According to RPBE on r2SCAN geometries, In diffusion via vacancies in tetragonal Ru$_{2}$Al$_{3}$ in I4/mmm, No. 139 (substitutional on the Ru site, paired with V_Ru) (remark: the same calculation in r2SCAN missed its lab check; an upper bound) has a diffusion activation energy at constant vacancy concentration of 2.75 eV.
According to RPBE on r2SCAN geometries, Ti diffusion via vacancies in hexagonal vanadium aluminum carbide (V$_{2}$AlC) in P6$_{3}$/mmc, No. 194 (substitutional on the Al site, paired with V_Al) (remark: the same calculation in r2SCAN missed its lab check) has a diffusion activation energy at constant vacancy concentration of 1.01 eV.
At the PBEsol on r2SCAN geometries level, Co diffusion via vacancies in cubic trinickel silicide (Ni$_{3}$Si) in Pm-3m, No. 221 (substitutional on the Ni site, paired with V_Ni) (remark: the same calculation in r2SCAN missed its lab check; an upper bound) shows a diffusion activation energy at constant vacancy concentration of 1.23 eV.
At the RPBE on r2SCAN geometries level, Au migration by the vacancy mechanism in RuAl in Pm-3m (starting from Au on Al's site and a vacancy of Al, whose lowest pair has Au moved to Ru's site) (remark: the same calculation in r2SCAN missed its lab check; a structure wasn't relaxed in its final electronic state; the lowest pair isn't fully relaxed; a lower, disordered structure isn't counted; an upper bound; the vacancy wasn't relaxed in its final electronic state) shows a diffusion activation energy at constant vacancy concentration of 2.67 eV.
According to r2SCAN meta-GGA, Rh diffusion via vacancies in cubic zirconium monocarbide (ZrC) in Fm-3m, No. 225 (substitutional on the Zr site, paired with V_Zr) (remark: this method missed its lab check; a lower path may be missing) has a diffusion activation energy at constant vacancy concentration of 3.47 eV.
At the PBEsol on r2SCAN geometries level, Fe diffusion via vacancies in hexagonal niobium disilicide (NbSi$_{2}$) in P6$_{2}$22, No. 180 (substitutional on the Nb site, paired with V_Nb) (remark: the same calculation in r2SCAN missed its lab check; an upper bound) shows a diffusion activation energy at constant vacancy concentration of 4.59 eV.
According to optB86b-vdW on r2SCAN geometries, Zr diffusion via vacancies in cubic rhodium aluminide (RhAl) in Pm-3m, No. 221 (substitutional on the Rh site, paired with V_Rh) (remark: the same calculation in r2SCAN missed its lab check; may not be converged with the cell's size; an upper bound) has a diffusion activation energy at constant vacancy concentration of 3.27 eV.
According to r2SCAN meta-GGA, Ge diffusion via vacancies in cubic ruthenium monosilicide (RuSi) in Pm-3m, No. 221 (substitutional on the Ru site, paired with V_Ru) (remark: this method missed its lab check; may not be converged with the cell's size; an upper bound) has a diffusion activation energy at constant vacancy concentration of 2.67 eV.